Computed values

At the RPBE ΔSCF on r2SCAN+rVV10 geometries level, an N atom (bonded to 2 C and Zr; one of 2 alike) of intact adsorbed Zr(NMe2)4 on pristine NiAl(110) (adsorbate coverage of 1.08 per nm²) (remark: its lab check passed, but had no case like this; the hole is probably overscreened in this small cell) shows an EB(N 1s) (EF = 0, calibrated to one experimental line) of 398.09 eV.